Computed values

With LAK on r2SCAN geometries, we obtain for a Ga atom (bonded to 4 O at 1.80 to 1.92 Å) in amorphous InGaZnO4 (defect-free, quenched sample 1) (remark: such values missed their lab check; a learned potential made the glass) a ⁷¹Ga NMR quadrupolar coupling parameter C_Q of 12.7 MHz.